Simulation summary

Calculations on tetragonal HfAuSi2 [P4/nmm, #129] with MS2 yield a density of states within about 0.2 eV of the Fermi level of 0.398 states/eV per atom.